r²SCAN gives the tantalum tungsten molybdenum sulfide TaWMoS6 (space group P3m1) ((0001)-plane biaxial strain: +1.5%) a near-Fermi-level density of states (DOS, window half-width ≈ 0.2 eV) of 0.261 states/eV per atom.
r²SCAN gives Al2Ga3N3As2 (space group R3m) a near-Fermi-level density of states (DOS, window half-width ≈ 0.2 eV) of 0.154 states/eV per atom.
WC predicts that RuPdNiSi6 (space group I4mm) has a near-Fermi-level density of states (DOS, window half-width ≈ 0.2 eV) of 0.300 states/eV per atom.
revTPSS predicts that IrCu (space group P-1) has a near-Fermi-level density of states (DOS, window half-width ≈ 0.2 eV) of 1.230 states/eV per atom.
MS2 gives Sb (space group Pm-3m) (remark: doubtful) a near-Fermi-level density of states (DOS, window half-width ≈ 0.2 eV) of 0.487 states/eV per atom and a relative total energy (R-3m phase taken as zero) of 39.98 meV per atom.
GGA-PBEsol predicts that the titanium arsenide TiAs (space group P63/mmc) ((0001)-plane biaxial strain: +1%) has a near-Fermi-level density of states (DOS, window half-width ≈ 0.2 eV) of 0.473 states/eV per atom.
BLYP predicts that the iron carbide Fe2C (space group Pnnm) (+3% (100) biaxial strain, out-of-plane dimension fixed) has a near-Fermi-level density of states (DOS, window half-width ≈ 0.2 eV) of 0.848 states/eV per atom, a spin polarisation in the vicinity of the Fermi level of -55.77 % and a maximum local spin moment of 1.699 Bohr magnetons.
DFT-LDA predicts that intermetallic Cu2Ag3Sn (space group Amm2) (at 1.5 GPa) has a near-Fermi-level density of states (DOS, window half-width ≈ 0.2 eV) of 0.270 states/eV per atom.